Computed values

Crystal  Symmetry  System  Functional  Result
CoNiSi<sub>2</sub>  Pmc2<sub>1</sub>, No. 26  +3% (010) biaxial strain  PBEsol  density of states within about 0.2 eV of the Fermi level 0.373 states/eV per atom
Ru<sub>2</sub>TaSn  Fm-3m, No. 225  -  PBEsol  density of states within about 0.2 eV of the Fermi level 1.142 states/eV per atom; mean Fermi velocity 2.137 10⁵ m/s